DFT results

1. Al₃Ga₂InAs₆ (No. 8): PBE0@PBE calculated energy gap 2.25 eV
2. ordered Sn₀.₅Ge₀.₅Se₀.₂₅Te₀.₇₅(010) (No. 8), 10.8-Å-thick slab: PET-OMat-S (machine-learned potential) surface energy per unit area 0.29 J/m2